First-principles data

[PBEsol ΔSCF on r2SCAN+rVV10 geometries] dimerized (100) face of Si₀.₅Ge₀.₅, each dimer carrying OH on its silicon atom and H on its germanium atom, with the OH groups zigzagging from side to side along the row, Si atom (in C3H9Si; bonded to 3 C, and to O of the surface) of reacted SiHMe3 (split into C3H10OSi (with OH from the slab, with no bond to the surface) and H (on Si)), adsorption density 0.82 nm⁻² (remark: its lab check passed, but had no case like this; one random arrangement of the alloy; other products may be lower): binding energy E_b of the silicon 2p3/2 level with respect to the vacuum level of the surface without adsorbates (calibrated to one measured line) = 105.10 eV, XPS chemical shift of Si 2p3/2 from the substrate component = 1.33 eV
[HSE06 ΔSCF on r2SCAN+rVV10 geometries] β-Si₃N₄ (0001) surface without adsorbates, surface Si atom (bonded to 3 N, and to F of the adsorbate; 0.2 Å below the adsorbate-free surface's top heavy atom) beside the adsorbed product of the step WF5* → WF4* + F* (earlier: WF6 dissociates at its bond to F), adsorption density 0.67 nm⁻² (remark: its lab check passed, but had no case like this; the surface is metastable, as it has a lower form; the product may have lower forms): binding energy E_b of the silicon 2p3/2 level with respect to the vacuum level of the surface without adsorbates (calibrated to one measured line) = 106.65 eV, XPS chemical shift of Si 2p3/2 from the substrate component = -0.16 eV
[r2SCAN ΔSCF on r2SCAN+rVV10 geometries] (2×1)-reconstructed Si(100) surface with each dimer atom capped by one F, surface Si atom (bonded to 3 Si, and to I of the adsorbate; 1.5 Å below the adsorbate-free surface's top heavy atom) beside reacted SiH2I2 (split into FH2ISi (with F from the slab, with no bond to the surface) and I (on Si)), adsorption density 0.85 nm⁻² (remark: its lab check passed, but had no case like this; other products may be lower): binding energy E_b of the silicon 2p3/2 level with respect to the vacuum level of the surface without adsorbates (calibrated to one measured line) = 106.18 eV, XPS chemical shift of Si 2p3/2 from the substrate component = 0.63 eV, Si 2p3/2 core-level shift excluding final-state screening, relative to the same line of the substrate = 0.50 eV, final-state component of the Si 2p3/2 CLS (referenced to the substrate line) = 0.13 eV
[RPBE ΔSCF on r2SCAN+rVV10 geometries] bare NiSi(010), in the setting Pnma, whose b is the shortest axis, surface Si atom (bonded to 3 Ni and Si, and to Si of the adsorbate; 0.5 Å above the adsorbate-free surface's top heavy atom) beside intact adsorbed SiH2, coverage 0.89 per nm² (remark: its lab check passed, but had no case like this; the thin slab distorts; the surface is metastable, as it has a lower form; at best metastable, as a reacted form is lower; a bond of the surface opens): Si 2p3/2 binding energy (referenced to the Fermi level, calibrated to one measured line) = 99.22 eV, XPS chemical shift of Si 2p3/2 from the substrate component = -0.45 eV
[HSE06 ΔSCF on r2SCAN+rVV10 geometries] α-cristobalite SiO₂ (101) with silanol number α_OH = 4.9 nm⁻² (single silanols), Si atom (in C4H13N2O3Si; bonded to O and 2 N, and to O of the surface) of the adsorbed product of the step O-SiH(NMe2)2* + O3 → O-Si(NMe2)2(OOOH)* (earlier: SiH(NMe2)3 binds at O-H and loses NMe2 as HNMe2), adsorption density 0.61 nm⁻² (remark: its lab check passed, but had no case like this; the product may have lower forms): binding energy E_b of the silicon 2p3/2 level with respect to the vacuum level of the surface without adsorbates (calibrated to one measured line) = 107.86 eV, XPS chemical shift of Si 2p3/2 from the substrate component = -0.83 eV